First-principles data

| compound | symmetry | system | functional | remark | surface energy [J m⁻²] |
|---|---|---|---|---|---|
| Y5RhAu4 (110) | P4/mmm | 5.0 Å thick | DFT (PBEsol) | - | 1.08 |
| Ta3Pt4 | I4/mmm | (110) surface, 11.9 Å film | optPBE-vdW | doubtful: it includes the strain energy of another functional's geometry | 1.93 |
| Fe3Al5 | P4/mmm | (110) surface, 6.2 Å film | MEAM (force field) | - | 1.17 |
| SrCoZnP | P4/nmm | (101) surface, 3.5 Å film | hybrid DFT (HSE06) | doubtful: it includes the strain energy of another functional's geometry | 0.88 |
| ZrNbW2N4 (11-20) | P-6m2 | 4.4 Å thick | r2SCAN+SOC | doubtful: it includes the strain energy of another functional's geometry | 2.06 |
| Sc3RhCo2Ge3 (010) | Amm2 | 5.5 Å thick | DFT (PBEsol) | - | 2.22 |
| wurtzite aluminum monophosphide (11-20) | - | 11.6 Å thick | DFT (r2SCAN) | - | 0.95 |
| Ca2Ni (010) | Pnma | 5.9 Å thick | DFT (PBEsol) | - | 0.72 |
| Ti5Ir6Zn | Immm | (001) surface, 12.3 Å film | DFT-LDA | doubtful: it includes the strain energy of another functional's geometry | 3.15 |
| SrAu3Sn3 (001) | Pmmn | 9.5 Å thick | SevenNet-0 (machine-learned potential) | - | 0.32 |
| Sc2S3 | Fddd | (001) surface, 16.4 Å film | r2SCAN+D3(BJ) | - | 0.78 |
| ordered Sc0.2In0.8N (010) | Cm | 3.5 Å thick | PET-OMAD-S (machine-learned potential) | - | 1.27 |
| SnPtO4 (110) | I41md | 4.6 Å thick | hybrid DFT (HSE06) | - | 1.59 |
| RbLuO2 (11-20) | P63/mmc | 6.8 Å thick | DFT (r2SCAN) | - | 0.96 |
| Sc3As2S | Immm | (010) surface, 8.0 Å film | MS-PBEl | doubtful: it includes the strain energy of another functional's geometry | 0.59 |
| Ti2MnIn (110) | P4/mmm | 4.3 Å thick | HISS | doubtful: it includes the strain energy of another functional's geometry | 2.10 |
| Mg3MoN4 | C2/m | (001) surface, 12.1 Å film | HISS | doubtful: it includes the strain energy of another functional's geometry | 1.11 |
| Sc4Ru2PdGa (11-20) | R-3m | 11.4 Å thick | WC | doubtful: it includes the strain energy of another functional's geometry | 1.72 |
| Sc3RuRh2Ga3 (10-10) | P-62m | 12.6 Å thick | r2SCAN+SOC | doubtful: it includes the strain energy of another functional's geometry | 1.75 |
| SrTlO2Br (001) | P21/m | 16.4 Å thick | optPBE-vdW | doubtful: it includes the strain energy of another functional's geometry | 0.60 |
| VAl12 (001) | Im-3 | 7.5 Å thick | hybrid DFT (HSE06) | doubtful: it includes the strain energy of another functional's geometry | 1.07 |
| K2TlVSe4 (001) | I-42m | 19.1 Å thick | AM05 | doubtful: it includes the strain energy of another functional's geometry | 0.19 |
| YPdBi2 | P4/nmm | (100) surface, 4.6 Å film | vdW-DF3-opt2 | doubtful: it includes the strain energy of another functional's geometry | 0.81 |
| monoclinic sodium metathioantimonite (001) | - | 14.2 Å thick | PBEsol+D3 | doubtful: it includes the strain energy of another functional's geometry | 0.44 |